DFT results

Compound	Space group	Functional	mh* (ab plane) [m_e]	m*h,∥c [m_e]
CaFeOS	P6₃mc	r²SCAN	14	4.5
Ca3ZnO4	P4/mmm	r²SCAN	1.5	1.6